Computed values

Ti2Pt2Cu (space group P4/mbm) by r2SCAN => DOS(EF) 0.62 per eV per atom
Mg3Rh4Sn4 intermetallic (space group Immm) by r2SCAN => DOS(EF) 0.50 per eV per atom